RPBE run on substitutional W on the Al site at the Σ5 (210)[001] symmetric tilt grain boundary in L1₂-ordered Al3Sc, one solute atom per 1.12 nm² (remark: not checked against measurements) finished: lowest segregation energy, referenced to a substitutional site in bulk Al3Sc (negative values favour segregation) = -0.74 eV